Q: What does transition-state theory on HSE06-D3(BJ)//r²SCAN+rVV10 give for the etch step (*Si)SiI3 + HCl(g) → *SiH + SiI3Cl(g) (HCl breaking the last Si-Si back bond) on H/Si(111) at a coverage of one H on every top-layer Si atom (supercell cross-section 1.15 nm²) (remark: r2SCAN+rVV10 missed its lab check on barriers; a lower path may exist)?
A: The log10(r/s⁻¹) for barrier crossing per vacant site from the gas at 1 Torr and 25 °C is -34.2, the log10(r/s⁻¹) for barrier crossing per vacant site from the gas at 1 Torr and 250 °C is -18.3, the log10(r/s⁻¹) for barrier crossing per vacant site from the gas at 1 Torr and 600 °C is -9.7, the log₁₀ of the surface reaction rate constant k (s⁻¹) from the adsorbed state at 25 °C is -29.3, the log₁₀ of the surface reaction rate constant k (s⁻¹) from the adsorbed state at 250 °C is -11.8 and the log₁₀ of the surface reaction rate constant k (s⁻¹) from the adsorbed state at 600 °C is -2.5.

Q: What does transition-state theory on HSE06-D3(BJ)//r²SCAN+rVV10 give for the etch step (*O)3SiF + H(g) → (*O)2SiF• + *OH (H• breaking the Si-O back bond, from the O side) on amorphous SiO2 with 4.1 OH per nm² (at a site where one Si atom starts bonded to F at 1.58, O at 1.60, O at 1.61, O at 1.63 Å, 1.45 nm² cell) (remark: this method missed its lab check on barriers; one patch of a glass that a learned potential made; one site of one small amorphous model; semilocal DFT tends to lower or remove radicals' barriers; the reference surface relaxed to a lower form; the surface is metastable, as it has a lower form)?
A: The log10(rate/s⁻¹) per free site, from the gas at 1 Torr and 25 °C is -21.0, the log10(rate/s⁻¹) per free site, from the gas at 1 Torr and 250 °C is -9.7 and the log10(rate/s⁻¹) per free site, from the gas at 1 Torr and 600 °C is -3.6.